First-principles data

PBEsol on HSE06 geometries gives an As-for-N substitution adjacent to a Cd-for-Ga substitution (AsN–CdGa) in hexagonal GaN (charge 0, spin 1/2, about Cs symmetry, nucleus: Cd with 3 N at 2.12 to 2.13 Å and 1 As at 2.47 Å, part of the defect, 2.47 Å from the atom with the most spin) (remark: the isotropic part lacks core polarization) an isotropic part of the hyperfine interaction with cadmium-111 of 120 MHz and a ¹¹¹Cd dipolar hyperfine constant A_dip (A∥ = A_iso + 2A_dip) of -69.7 MHz.